Calculated properties

NaLu(CO3)2 in C2/c by PBE0 -> computed bandgap 7.04 eV
LiLuO2 in Pnma by r2SCAN meta-GGA -> computed bandgap 4.96 eV